Compound, Space group, Case, Functional, Remark, Excess energy with respect to bulk at 0 K [eV atom⁻¹], Excess energy per unit nominal surface area at 0 K [J/m²]
RuSi, Pm-3m, "free-standing 0.48 nm diameter [110] nanowire, 6 atoms per repeat, as Ru3Si3", PBEsol on rescaled r2SCAN geometries, not checked against measurements, 1.770, 2.75
Ag, Fm-3m, "free-standing 1.03 nm diameter [110] nanowire, 14 atoms per repeat", r2SCAN, not checked against measurements, 0.440, 1.05